{"formula": "substrate-free HfO₂ film with a thickness of 6 cation layers, cut parallel to the (100) plane of the polar Pca21 crystal", "case": "polarization axis c, 1×2 in-plane supercell, no surface passivation, 2 Hf replaced by In plus 1 O vacancy per 51 Å², substitution in the cation layer nearest the surface", "xc": "r2SCAN+rVV10", "remark": "not checked against measurements; the doped film is only metastable", "⟨ECoN⟩ of In": 4.2, "mean In bond distance [angstrom]": 2.066, "mean net atomic charge of In from Bader analysis [e]": 1.88, "min. In–In pair distance [angstrom]": 3.61, "shortest In–vacancy distance d(In–V_O) [angstrom]": 2.43, "mean change in the vectors of bonds distant from the dopant sites [angstrom]": 0.01}